Computed values

Formula, Symmetry, System, Theory, Result, experiment
gamma-Ge3N4, Fd-3m, -, r2SCAN, D_calc 6.52 g/cm^3; decomposition energy ΔE_d (compound minus competing phases) 98 meV per atom; cohesive energy E_c 4.43 eV/atom, "density = 6.57 g/cm³ (γ, spinel)"
Y4Mg3Si2, P2/m, (10-1) surface, r2SCAN, electron work function 3.32 eV, -
Cd₂Ga₃As₃Se₂, "Imm2, orthorhombic", -, r2SCAN+rVV10, hydrogenic donor ionization energy E_D 5.4 meV; hydrogenic donor radius 108.5 Å; total (electronic + ionic) dielectric constant ε_0 for screening of a point charge 12.4, -
D03 Ta₃W, -, point defect Hᵢ, r2SCAN, E_b of one added H atom 0.28 eV; volume change on inserting one H atom 2.6 Å³; change in total magnetization of the cell upon insertion of one H atom 0.00 μB, -
Hf₃GeSi₂O₁₂, "C2/c, monoclinic", point defect Niᵢ, "r2SCAN, against HSE06's band edges", donor energy level below the bottom of the conduction band 2.02 eV; acceptor ionisation energy (E_A − E_V) 4.98 eV; depth ΔE of the deepest defect level from the closer of E_c and E_v 2.82 eV, -
HgZr₄N₃(011̄5), "R3̄m, rhombohedral", -, r2SCAN, surface energy γ 1.65 J/m^2, -
CoMnN₂, "I4̄2d, tetragonal", -, r2SCAN, V/N 10.2 A^3/atom, -
Al₂BiAs, "I4̄2d, tetragonal", -, DD-r2SCANH with spin-orbit coupling, E_g^dir − E_g (DD-r2SCANH) 0.00 eV, -